Computed values

The (11-20) surface plane of Rb3Se2Te (space group P-62m) was studied in r2SCAN+rVV10, where its γ_surf equals 0.3 J/m^2.

Within DFT-r2SCAN, the (111) surface of Zr2Ge (space group I4/mcm) is found to have a γ_surf of 2.0 J/m^2.